Calculated properties

formula  symmetry  system  method  work function [eV]
Bi2AsTe  R-3m  (10-10) surface, 5.2 Å film  PBEsol  3.93